Calculated properties

GaSb (F-43m) with Hg on 3.12% of the Ga sites (5.5×10²⁰ cm⁻³), periodic array of neutral dopants, at the undoped r2SCAN+rVV10 lattice by DFT (r2SCAN) (remark: not checked against measurements) -> SOC correction to E<sub>V</sub> − E<sub>F</sub> in a rigid-band model of the pristine host at equal hole density 0.173 eV